r²SCAN molecular dynamics predicts that the recoil ejection of Cl from the surface of slab of Si$_{0.5}$Ge$_{0.5}$(100)-(2×1) with each dimer atom capped by a single H and HCl subsequently added at an areal density of 3.3 nm⁻² (kick along the outward normal to the Cl atom, which has 1 Cl-Si bond to the surface and is outermost, 1.22 nm² cell at 0 K) (remark: not checked against measurements) has an estimated asymptotic outward kinetic energy of Cl$_{3}$Si for an initial recoil energy of 4.246 eV of 0.14 eV, an estimated asymptotic outward kinetic energy of Cl$_{3}$Si for an initial recoil energy of 6.171 eV of 0.65 eV and an estimated asymptotic outward kinetic energy of Cl$_{3}$Si for an initial recoil energy of 6.51 eV of 0.69 eV.
r²SCAN molecular dynamics predicts that the recoil ejection of Cl from the surface of initially bare Si(100), with buckled dimers (p(2×2)), then modified (added Cl: 8.5 per nm²) (kick along the outward normal to the Cl atom, which has 1 Cl-Si bond to the surface and is outermost, 1.18 nm² cell at 0 K) (remark: not checked against measurements; may be off, as the trajectory didn't conserve energy well) has an estimated asymptotic outward kinetic energy of Cl$_{3}$Si for an initial recoil energy of 4.509 eV of 0.10 eV.